DFT results

molybdenum ruthenium boride MoRuB [Pnma, no. 62]
functional: r2SCAN meta-GGA
mean Bader basin volume (Mo): 12.7 Å³
mean Bader basin volume (Ru): 14.3 Å³
mean Bader basin volume (B): 8.0 Å³